DFT results

## monoclinic Hf₃S₂SeTe₃ [Cm], ultrathin sheet, 1 monolayer
r2SCAN+D3(BJ)-ATM results
electron affinity: 4.77 eV

## orthorhombic Hg₄PbSe₅ [Imm2], (100) surface, 6.6 Å thick layer
PBEsol results
electron affinity: 4.27 eV

## La3PAs2 [Immm], (010) surface, 12.1 Å film
BEEF-vdW results
electron affinity: 3.95 eV

## β-HNSr, (010) surface, 9.7 Å thick layer
HSE06 results
electron affinity: 1.35 eV